Simulation summary

DFT-PBEsol gives ZrTiSi2 in Pmc21, No. 26 (+1.2% biaxial strain parallel to (001)) a theoretical band gap of 0.00 eV. r2SCAN+D3(BJ) gives SnSiGe2O8 in P2/m, No. 10 a theoretical band gap of 2.07 eV. DFT-PBEsol predicts that Fe3Co in Pmm2, No. 25 (fixed Ru3Co cell) has a theoretical band gap of 0.00 eV. DFT-PBE gives AgAl in R-3m, No. 166 (ε = +2.4% along [0001], all other strain components zero) a theoretical band gap of 0.00 eV.